Calculated properties

- Ru(0001)/Si/Ru(0001) sandwich (hcp Ru, 7 Si atoms per nm²), stack given from the bottom upwards, close-packed rows aligned: r2SCAN (remark: an idealized interface; a lower structure may exist) mean Bader charge of the interlayer's Si atoms 0.40 e, shortest Si-Ru distance 2.52 Å